DFT results

hybrid DFT (HSE06) run on beta-Si3N4, V_N-P_Si, charge -3, spin 1/2, on the N site with 3 Si at a mean 1.74 Å, about Cs symmetry, nucleus: Si with 4 N at 1.63 to 1.78 Å, 4.07 Å from the atom with the most spin (remark: its atoms moved far from the named sites; the isotropic part lacks core polarization) finished: smallest-magnitude principal value of the ²⁹Si hyperfine tensor = -21.3 MHz, middle principal silicon-29 HFC value by magnitude = -21.4 MHz, ²⁹Si A-tensor eigenvalue of greatest magnitude = -28.6 MHz